Simulation summary

defect chalcopyrite CdGa2Te4 in I-4 by an optimally tuned hybrid (PBE-based, with a spin-orbit correction) => calculated excess of the least direct gap over the band gap, by the optimally tuned hybrid 0.07 eV